| compound | symmetry | case | theory | result |
|---|---|---|---|---|
| monoclinic LaYSc2O6 (lanthanum yttrium scandium oxide) | #6 | 3 GPa | revPBE | computed band gap E_g 3.44 eV |
| W2MoS3Se3 | Cm | +0.75% biaxial strain in the (001) plane | GFN1-xTB (tight binding) | strain energy 1.265 meV atom⁻¹; average in-plane normal stress (+ tensile, − compressive) 1.479 GPa |